DFT results

LiAgO2 (space group P4/mbm, #127)
functional: r²SCAN
net spin moment: 0.00 μB/atom

BaSeS (space group Cc, #9)
functional: r²SCAN
net spin moment: 0.00 μB/atom

BaSc4Ru2Sb (space group Cmcm, #63)
functional: PBE
net spin moment: 0.00 μB/atom

YTiSi (space group P4/nmm)
functional: PBE
net spin moment: 0.06 μB/atom

NaTh3As4 (space group R-3m, #166)
functional: r²SCAN
net spin moment: 0.00 μB/atom

PrNiGe (space group Pnma, #62)
functional: r²SCAN
remark: 4f moments left out
net spin moment: 0.00 μB/atom

Hg4SF6 (space group P4_2/nmc, #137)
functional: r²SCAN
net spin moment: 0.00 μB/atom

CsPtSn4 (space group I4/mcm)
functional: PBE
net spin moment: 0.00 μB/atom

Pb2SiO5 (space group C2/c, #15)
functional: r2SCAN+rVV10
net spin moment: 0.00 μB/atom

ThCr2Si2-type SrCo2Si2
functional: PBE
net spin moment: 0.00 μB/atom

Li2CaO2 (space group Pnma, #62)
functional: r²SCAN
net spin moment: 0.00 μB/atom

La2GeI2 (space group R-3m, #166)
functional: optB86b-vdW
net spin moment: 0.00 μB/atom